First-principles data

Task: estimate the HSE06 result for Ti6PtAg (Pm-3) (remark: doubtful: it includes the strain energy of another functional's geometry).
Answer: formation energy -0.31 eV atom⁻¹

Q: What does r2SCAN give for intermetallic Co₅Ni (P4/mmm) (remark: without LO-TO splitting)?
A: The maximum zone-center phonon frequency (no LO-TO splitting) is 275 cm-1.

Task: estimate the PBEsol result for scandium aluminum nitride (ScAlN₂) (R3m).
Answer: density 3.365 g/cm3, mean nearest-neighbor separation 1.958 Å, unit-cell edge length a 3.247 Å, unit-cell edge length c 32.42 Å and mean Sc-site bond distance (CN = 4) 2.058 Å

Q: What does r2SCAN give for Cs₂AgTlCl₂F₄ (I4/mmm)?
A: The harmonic mean of the directional hole effective masses is 1.016 m₀ and the max. Γ phonon freq. (computed cell) is 363.0 cm-1.